CeO4Th (Cmmm)
functional: HSE06
volume: 16 Å³/atom

C2CsN34Si18Ta2W7 (Amm2)
functional: r²SCAN
volume: 13 Å³/atom

BrLuO4W (P4/nmm)
functional: r²SCAN
volume: 21 Å³/atom

FeMnOs2 (Cmcm)
functional: r²SCAN
volume: 13 Å³/atom

LaO6SrTaZn (P2_1)
functional: HSEsol
volume: 12 Å³/atom

RbSbO3 (R-3)
functional: PBE0
volume: 17 Å³/atom

O4TaV (I4_1md)
functional: r²SCAN
volume: 11 Å³/atom

F4InO2V (P2/c)
functional: r2SCAN+rVV10
volume: 13 Å³/atom

MnNb17O18 (Pmmm)
functional: r²SCAN
volume: 12 Å³/atom

AgMoO3 (Pm-3m)
functional: r²SCAN
volume: 12 Å³/atom

Cd2Pa2O7 (Fd-3m)
functional: r2SCAN+rVV10
volume: 15 Å³/atom

CsI4Li3 (Cmcm)
functional: r²SCAN
volume: 35 Å³/atom

BaHfTe3 (Pnma)
functional: r2SCAN+rVV10
volume: 33 Å³/atom

In6N13Zr9 (P-3m1)
functional: PBEsol
volume: 15 Å³/atom

Au4Pt10W (C2/m)
functional: r²SCAN
volume: 16 Å³/atom

In3ScSe6 (R3)
functional: r2SCAN+rVV10
volume: 25 Å³/atom